Calculated properties

| Compound | Symmetry | Method | ΔE_f [eV atom⁻¹] |
|---|---|---|---|
| RhNi₂TlS₄ | Fmm2 | GGA-PBEsol | -0.31 |
| Ba₃OBr₄ | Amm2 | r²SCAN | -2.52 |
| Bi2IBr | C2/m | r2SCAN+rVV10 | -0.42 |
| SnYAs₂ | R3̄m | r2SCAN+rVV10 | -0.76 |
| Ti₂BaO₅ | C2 | r²SCAN | -3.39 |
| GaBaSiH | P3m1 | r²SCAN | -0.53 |
| BaLaCrS4 | I4mm | r2SCAN+rVV10 | -1.97 |
| ZnLa₃Br₃ | Pm3̄m | r²SCAN | -1.49 |
| WCoNi₂O₆ | R3 | r²SCAN | -1.60 |
| HoBiThO2 | I4mm | GGA-PBEsol | -2.75 |
| ordered Mg₂.₅Zn₁.₅Ta₂O₉ | P3 | r2SCAN+rVV10 | -2.85 |
| Cs2LiYH6 | Fm-3m | r2SCAN+rVV10 | -0.39 |
| SrAlSi3 | I4mm | r²SCAN | -0.15 |
| SiCl₂ | Cmcm | r2SCAN+rVV10 | -1.17 |
| Pb₂SiSe₄ | Pnma | r2SCAN+rVV10 | -0.55 |
| TiLuNa₃O₅ | C2 | HSE | -2.64 |